Calculated properties

formula, system, method, remark, result
the gas-phase ion-pair formation e⁻ + HNO → NH⁺ + O⁻ + e⁻, -, r2SCAN-D4//ωB97X-D3(BJ), not checked against measurements; a ground state's spin is unsure, reaction threshold energy from thermochemistry at 0 K 17.06 eV
atomistic model 3 of SiO2 on the (001) surface of silicon, mean line of the regular Si atoms inside the Si in a stack, HSE06 ΔSCF, one small model of the interface, "Si 2p CEBE (zero at E_V of Si, scale calibrated to one measured line) 99.15 eV"